First-principles data

* GeNbTe6 [P21/m], spin-paired calculation: r2SCAN+rVV10 density 6.63 g/cm³, cohesive energy 3.36 eV atom⁻¹, DOS at the Fermi level 0.409 per eV per atom
* ordered Mg0.5Cd0.5Te0.75Se0.25 [C2]: DD-RSH-CAM with spin-orbit coupling calculated band gap Eg 2.64 eV
* ZnCd2Se3 [Imm2]: r²SCAN volume 26.6 Å³/atom
* BeCu2GeS4 [I-42m]: r²SCAN density 4.08 g/cm³, ΔE vs. competing phases 26 meV/atom, cohesive energy 4.00 eV atom⁻¹
* Al10ZnO16 [R3m]: HSE06 calculated band gap Eg 6.41 eV
* (310) Pt4Ni3W2 surface [C2/m]: r²SCAN (remark: on (310), with the saddle 0.90 eV below the gas) dissociative adsorption barrier of gas-phase H2S (r2SCAN) 0.00 eV
* Be2ZnSe3 [Cc]: an optimally tuned hybrid with spin-orbit coupling calculated band gap Eg 4.01 eV
* Os2KO6 [I4122]: r2SCAN+rVV10 highest magnetic moment on any atom 0.65 Bohr magnetons, saturation magnetization 0.00 T, absolute spin polarisation at the Fermi level 0.00 %, energy gain of the FM state over the most stable alternative spin configuration -55 meV per magnetic atom
* ScGeSe3 [Cmc21]: r2SCAN+rVV10 net magnetization 0.00 Bohr magnetons per atom
* SnBe15Ge16P32 [P-4]: HSE06 net magnetization 0.00 Bohr magnetons per atom
* Mg6HfS8 [Fm-3m]: r²SCAN bulk modulus B0 69 GPa
* Al15Ca2Ba2 [R-3m]: PBEsol density 3.22 g/cm³, DOS at the Fermi level 0.54 per eV per atom
* Si2BP [I-42d]: r2SCAN+rVV10 volume 15.1 Å³/atom
* AlSiTe3 [P-31m]: r2SCAN+rVV10 density 4.97 g/cm³, ΔE vs. competing phases -14 meV/atom, cohesive energy 3.52 eV atom⁻¹
* Ba3In2O5F2 [I4/mmm]: HSE06 calculated lowest direct bandgap 4.30 eV
* InMgAgSe3 [C2221]: HSE06 calculated lowest direct bandgap 1.69 eV, calculated band-gap energy (incl. SOC) 1.60 eV, density 4.86 g/cm³, ΔE vs. competing phases 6 meV/atom